DFT results

r2SCAN+rVV10 gives a short-circuited Pt(111)/wurtzite AlN(0001)/Pt(111) capacitor (8 cation planes thick, fcc Pt strained to fit the film, abrupt single-domain model, with 1/3 N removed and 1/3 O added for each outermost cation at its top interface, polarized away from the top interface, at the interface that the polarization points away from) (remark: not checked against measurements; an electrode reconstructed) an interfacial N–Pt contact density (N in the film, Pt in the electrode) of 8.0 per nm², a d_min(N_film–Pt_electrode) of 2.18 angstrom, an average length of interfacial contacts between N atoms of the film and Pt atoms of the electrode of 2.18 angstrom, an interfacial Al–Pt contact density (Al in the film, Pt in the electrode) of 12.0 per nm², a d_min(Al_film–Pt_electrode) of 2.92 angstrom and an average length of interfacial contacts between Al atoms of the film and Pt atoms of the electrode of 2.94 angstrom.